DFT results

Calculations on Cu2FeTiS4 (P-4m2) with DFT-HSE06 yield a volume of 19.3 Å³ per atom.
With DFT-r2SCAN, we obtain for MnPdAu (I4mm) a volume of 15.9 Å³ per atom.
With r²SCAN+U, we obtain for Sr₂TaMoO₆ (Fm3̄m) a volume of 13.3 Å³ per atom.
Calculations on Li₆PdI₈ (Fm3̄m) with DFT-r2SCAN yield a volume of 28.6 Å³ per atom.